Calculated properties

- orthorhombic N6 P2 Sn1 Ti1 (Imm2): r²SCAN hole eff. mass (directional harmonic avg.) 0.897 m₀, polycrystalline shear modulus in the Voigt-Reuss-Hill approximation 44.81 GPa, modulus of elasticity (Hill average) 124.0 GPa, highest Γ-point phonon frequency of the simulation cell 1093 cm-1, Poisson's ratio νH in the Hill approximation 0.384, polycrystalline longitudinal sound velocity 7.806 km s⁻¹
- tetragonal Cd4 S1 Se2 Te1 (P4̄2m): PBE hole eff. mass (directional harmonic avg.) 0.151 m₀, polycrystalline shear modulus in the Voigt-Reuss-Hill approximation 14.80 GPa, modulus of elasticity (Hill average) 39.82 GPa, highest Γ-point phonon frequency of the simulation cell 230.6 cm-1, E_mix (ref. Cd₄Se₃S and Cd₄Te₃S, both P4̄3m) 8.232 meV/atom, Poisson's ratio νH in the Hill approximation 0.346
- YLuS3 (R32): PBE hole eff. mass (directional harmonic avg.) 0.606 m₀
- trigonal Al3 As6 B2 Ga1 (P31m): PBEsol hole eff. mass (directional harmonic avg.) 0.228 m₀, polycrystalline shear modulus in the Voigt-Reuss-Hill approximation 52.01 GPa, modulus of elasticity (Hill average) 129.6 GPa, highest Γ-point phonon frequency of the simulation cell 607.3 cm-1, E_mix (ref. GaAlAs₂ and BAlAs₂, both P3m1) -27.47 meV/atom
- orthorhombic Nb1 O10 Ta2 V1 (Amm2): SCAN (remark: doubtful) hole eff. mass (directional harmonic avg.) 2.905 m₀
- AlNbO4 (Cmc21): LDA (remark: doubtful) hole eff. mass (directional harmonic avg.) 1.432 m₀
- orthorhombic Ge1 S1 Se1 Sn1 (Pmc2₁), atomically thin sheet, 3L: rev-vdW-DF2 hole eff. mass (directional harmonic avg.) 0.461 m₀
- rhombohedral Al2 Ga2 In3 O12 Sc1 (R3): PW91 (remark: doubtful) hole eff. mass (directional harmonic avg.) 3.115 m₀
- Y5Sc3In4N12 (I-4m2): LDA hole eff. mass (directional harmonic avg.) 0.305 m₀
- InGaSe2 (P-3m1): r2SCAN+D3(BJ) hole eff. mass (directional harmonic avg.) 0.255 m₀
- tetragonal Ag2 Na1 S4 Sb1 (I4̄2m): PBE+D3(BJ) hole eff. mass (directional harmonic avg.) 0.682 m₀
- YInGa2O6 (R3): PBE hole eff. mass (directional harmonic avg.) 1.815 m₀
- rhombohedral Ga1 O3 Sc1 (R32): PBE (remark: doubtful) hole eff. mass (directional harmonic avg.) 1.447 m₀
- hexagonal In1 Te1 (P6₃/mmc): r2SCAN+D3(BJ) hole eff. mass (directional harmonic avg.) 0.196 m₀ [experimental value: In1 Te1 (tetragonal, I4/mcm): hole mass = 0.26 m_e]
- monoclinic O3 Sn1 Zn1 (C2/m): LDA (remark: doubtful) hole eff. mass (directional harmonic avg.) 1.637 m₀
- Hf3Zr2S9Se (Cm): LDA hole eff. mass (directional harmonic avg.) 0.694 m₀
- brucite (MgH₂O₂), atomically thin sheet, 5L: optB86b-vdW hole eff. mass (directional harmonic avg.) 1.040 m₀
- rhombohedral Al5 As3 P2 (R3m): vdW-DF2 hole eff. mass (directional harmonic avg.) 0.325 m₀
- SnAlInGeO6 (R3): PBEsol hole eff. mass (directional harmonic avg.) 1.489 m₀, E_mix (ref. SnIn₂GeO₆ and SnAl₂GeO₆, both R3) -22.05 meV/atom
- Al3PAs2 (P3m1): r2SCAN+D3(BJ) hole eff. mass (directional harmonic avg.) 0.300 m₀
- LaY2AlO6 (Cmc21): RPBE hole eff. mass (directional harmonic avg.) 2.041 m₀
- monoclinic Al4 Ga1 N6 Y1 (C2): PBE hole eff. mass (directional harmonic avg.) 0.558 m₀
- ZrPtS2Se2 (Pm): r2SCAN+D3(BJ) hole eff. mass (directional harmonic avg.) 0.762 m₀
- monoclinic Al1 In1 O3 (C2/m): LDA (remark: doubtful) hole eff. mass (directional harmonic avg.) 3.762 m₀
- orthorhombic C1 Si10 Sn1 (C222): optB88-vdW (remark: doubtful: the gap is so narrow that the bands may be inverted) hole eff. mass (directional harmonic avg.) 0.319 m₀
- rhombohedral MoS₂, atomically thin sheet, 4L: LDA hole eff. mass (directional harmonic avg.) 0.670 m₀
- orthorhombic Cd1 Se2 Te2 Zn3 (Cmm2): r²SCAN hole eff. mass (directional harmonic avg.) 0.241 m₀
- orthorhombic Mo1 Te4 W1 (Pmma), atomically thin sheet, 2L: vdW-DF hole eff. mass (directional harmonic avg.) 0.586 m₀
- trigonal As1 Ca4 Sb1 Se1 (P3m1): GLLB-SC hole eff. mass (directional harmonic avg.) 3.436 m₀
- MgAgAs-type ScAuSn: SCAN hole eff. mass (directional harmonic avg.) 0.306 m₀
- rhombohedral Al2 C1 S1 (R3m): PBEsol hole eff. mass (directional harmonic avg.) 0.473 m₀
- TlF-I, atomically thin sheet, 2L: GLLB-SC hole eff. mass (directional harmonic avg.) 1.128 m₀